Simulation summary

Task: estimate the r²SCAN+D4 result for PtHf$_2$N$_2$Br$_4$ (space group C2/m, monoclinic).
Answer: frequency of the softest optical mode at the Brillouin-zone center 18 cm^-1 and highest zone-centre vibrational frequency including the LO shift 689 cm^-1

Task: estimate the r²SCAN+rVV10 result for Cs$_2$NaGaF$_6$ (space group R-3m, rhombohedral).
Answer: frequency of the softest optical mode at the Brillouin-zone center 57 cm^-1 and highest zone-centre vibrational frequency including the LO shift 532 cm^-1

Q: What does r²SCAN+rVV10 give for HfNF (space group R-3m, rhombohedral)?
A: The frequency of the softest optical mode at the Brillouin-zone center is 118 cm^-1, the highest zone-centre vibrational frequency including the LO shift is 748 cm^-1 and the lowest principal value of static ε$_r$ is 17.36.

Q: What does r²SCAN+D4 give for LiCd2BrCl4 (space group R3m)?
A: The frequency of the softest optical mode at the Brillouin-zone center is 18 cm^-1, the highest zone-centre vibrational frequency including the LO shift is 470 cm^-1 and the lowest principal value of static ε$_r$ is 7.12.

Task: estimate the r²SCAN+rVV10 result for TiBCl (space group P-3m1, trigonal).
Answer: frequency of the softest optical mode at the Brillouin-zone center 143 cm^-1 and maximum phonon frequency ω$_{max}$ at the Gamma point (no NAC) 743 cm^-1

Task: estimate the r²SCAN+rVV10 result for Na$_2$SrSnS$_4$ (space group Fmm2, orthorhombic).
Answer: frequency of the softest optical mode at the Brillouin-zone center 51 cm^-1 and highest zone-centre vibrational frequency including the LO shift 382 cm^-1

Task: estimate the r²SCAN+rVV10 result for cadmium silicon diphosphide (space group Pca2$_1$, orthorhombic).
Answer: frequency of the softest optical mode at the Brillouin-zone center 51 cm^-1 and highest zone-centre vibrational frequency including the LO shift 514 cm^-1

Task: estimate the r²SCAN+rVV10 result for KI3Cl2 (space group Cmcm).
Answer: frequency of the softest optical mode at the Brillouin-zone center -15 cm^-1 and highest zone-centre vibrational frequency including the LO shift 260 cm^-1

Q: What does r²SCAN+rVV10 give for TlScS$_2$ (space group P6$_3$/mmc, hexagonal)?
A: The frequency of the softest optical mode at the Brillouin-zone center is 35 cm^-1 and the highest zone-centre vibrational frequency including the LO shift is 373 cm^-1.

Task: estimate the r²SCAN+rVV10 result for LiPbCl$_3$ (space group R3c, rhombohedral).
Answer: frequency of the softest optical mode at the Brillouin-zone center 53 cm^-1, highest zone-centre vibrational frequency including the LO shift 323 cm^-1 and mean polar phonon frequency 81 cm^-1

Q: What does r²SCAN+rVV10 give for NaScS$_2$ (space group R3m, rhombohedral)?
A: The frequency of the softest optical mode at the Brillouin-zone center is 130 cm^-1 and the highest zone-centre vibrational frequency including the LO shift is 394 cm^-1.

Task: estimate the r²SCAN+rVV10 result for Tl3InBrCl3 (space group R3m).
Answer: frequency of the softest optical mode at the Brillouin-zone center 25 cm^-1, highest zone-centre vibrational frequency including the LO shift 163 cm^-1 and mean polar phonon frequency 29 cm^-1

Q: What does r²SCAN+rVV10 give for K2MoO3Se (space group C2/m)?
A: The frequency of the softest optical mode at the Brillouin-zone center is 60 cm^-1 and the highest zone-centre vibrational frequency including the LO shift is 925 cm^-1.

Task: estimate the r²SCAN+rVV10 result for KBP$_2$O$_7$ (space group P-1, triclinic).
Answer: frequency of the softest optical mode at the Brillouin-zone center 60 cm^-1 and highest zone-centre vibrational frequency including the LO shift 1345 cm^-1

Task: estimate the r²SCAN+rVV10 result for antimony telluride iodide (space group C2/m, monoclinic).
Answer: frequency of the softest optical mode at the Brillouin-zone center 43 cm^-1, highest zone-centre vibrational frequency including the LO shift 179 cm^-1 and mean polar phonon frequency 49 cm^-1

Q: What does r²SCAN+rVV10 give for indium oxide chloride (space group Pmmn, orthorhombic)?
A: The frequency of the softest optical mode at the Brillouin-zone center is 78 cm^-1 and the highest zone-centre vibrational frequency including the LO shift is 641 cm^-1.